DFT results

At the HSE06 on r2SCAN+rVV10 geometries level, a free-standing (100) slab of polar orthorhombic (Pca21) ZrO2 with 8 cation layers (polar axis along c, 2 H2O adsorbed on each surface per 26 Å² cell) (remark: not checked against measurements; sensitive to the arrangement of H; the k-mesh can miss a band edge) shows a VBM depth below the mean vacuum level of the two faces of 7.10 eV, a depth of the conduction band minimum below the vacuum level, averaged over both faces of 1.48 eV and a calculated E_g (counting any surface states) of 5.62 eV.

At the one-shot HSE06 on r2SCAN+rVV10 orbitals and geometries level, an m-Hf0.5Zr0.5O2 (-111) slab in vacuum (P21/c, 3 cation layers) (alternating Hf/Zr layers, coverage of 4 H2O per 44 Å² surface cell on each side) (remark: this method missed its lab check; some molecules are loosely bound and turn easily; sensitive to the arrangement of H; the k-mesh can miss a band edge) shows an average bulk-referenced IP of the two surfaces of 6.29 eV.

At the HSE06 on r2SCAN+rVV10 geometries level, a free-standing (101) slab of tetragonal (P42/nmc) HfO2 with 2 cation layers (indices referred to a 3.6 × 3.6 × 5.2 Å cell, in-plane lattice parameters optimized, as-cut areas used, clean surfaces) (remark: not checked against measurements; the film left that phase as it relaxed, and what it became depends on the search; the k-mesh can miss a band edge) shows a VBM depth below the mean vacuum level of the two faces of 8.55 eV, a depth of the conduction band minimum below the vacuum level, averaged over both faces of 2.18 eV and a calculated E_g (counting any surface states) of 6.37 eV.